Simulation summary

Task: estimate the r2SCAN result for monoclinic MoB$_{2}$O$_{6}$ (P2).
Answer: mass per unit volume 3.13 g cm⁻³, energy relative to the most stable decomposition products 41 meV atom⁻¹ and cohesive energy (E$_{coh}$) 6.19 eV atom⁻¹

Q: What does r2SCAN+rVV10 give for rhombohedral Rb$_{3}$SrLa$_{3}$Se$_{7}$ (rubidium strontium lanthanum selenide) (R3m)?
A: The weight loss as selenium in the first decomposition step is 18.0 %.